Mn3 Ni7 Th2 [P-62m, No. 189] / DFT-r2SCAN / largest atomic magnetic moment 3.45 Bohr magnetons / saturation magnetization 0.00 T / magnitude of the spin polarization at the Fermi level 0.00 % / energy of the lowest non-ferromagnetic order relative to the ferromagnetic state -103 meV per magnetic atom
Rh2O3 [R-3c], (10-14) surface / DFT-r2SCAN / surface formation energy 1.94 J/m2
Fe2 Si1 Ta3 [Fd-3m, No. 227] / DFT-r2SCAN / calculated density 13.00 g/cm^3 / formation energy ΔE_cp relative to the most competing phases 52 meV per atom / cohesion energy 6.62 eV atom⁻¹ / total density of states (TDOS) at E_F 0.54 per eV per atom
Ir2 O1 S3 [Cm, No. 8] / r2SCAN+rVV10 (remark: the magnetic order is undecided) / largest atomic magnetic moment 0.34 Bohr magnetons / saturation magnetization 0.02 T / energy of the lowest non-ferromagnetic order relative to the ferromagnetic state -1 meV per magnetic atom
F5 P1 Zn4 [P31m, No. 157] / r2SCAN+rVV10 / calculated density 3.36 g/cm^3 / formation energy ΔE_cp relative to the most competing phases 157 meV per atom / cohesion energy 3.34 eV atom⁻¹
Au1 O1 Sb1 [P-1, No. 2] / r2SCAN+rVV10 / calculated density 9.69 g/cm^3 / formation energy ΔE_cp relative to the most competing phases 73 meV per atom / cohesion energy 3.89 eV atom⁻¹ / total density of states (TDOS) at E_F 0.15 per eV per atom
Bi2 Ca1 O6 [P-31m, No. 162] / DFT-r2SCAN / calculated density 6.93 g/cm^3 / formation energy ΔE_cp relative to the most competing phases 29 meV per atom / cohesion energy 4.08 eV atom⁻¹
Si1 Sn3 [P-1, No. 2] / DFT-r2SCAN / atomic volume 31.4 Å³/atom
Al2 Mn4 Mo1 Ta1 [P4/mmm, No. 123] / DFT-PBEsol / largest atomic magnetic moment 0.86 Bohr magnetons / saturation magnetization 0.34 T / magnitude of the spin polarization at the Fermi level 93 % / energy of the lowest non-ferromagnetic order relative to the ferromagnetic state 39 meV per magnetic atom
Co3 S5 Ti1 [P-6m2, No. 187] / r2SCAN+rVV10 / magnetic moment per atom 0.00 μB per atom
Cu2 Ni15 Sr2 [R-3m, No. 166] / DFT-r2SCAN / atomic volume 12.9 Å³/atom
2H-NbSe2 [P6_3/mmc, No. 194] / r2SCAN+DMFT on the frontier bands at 600 K / instantaneous on-site magnetic moment along a single axis from dynamical mean-field theory applied to the frontier bands 0.96 Bohr magnetons
Cu3 P2 Ti1 [P2/m, No. 10] / r2SCAN+rVV10 / ΔE_f -0.48 eV atom⁻¹
Au4 La3 Pt2 [P-62m, No. 189] / DFT-r2SCAN / calculated density 12.76 g/cm^3 / formation energy ΔE_cp relative to the most competing phases -24 meV per atom / cohesion energy 5.11 eV atom⁻¹ / total density of states (TDOS) at E_F 0.48 per eV per atom
V2O3 [Ibca] / r2SCAN+U / formation energy ΔE_cp relative to the most competing phases -45 meV per atom
Mg3Al3N5 [P2/m] / GW (G₀W₀@r2SCAN) / calculated bandgap 3.99 eV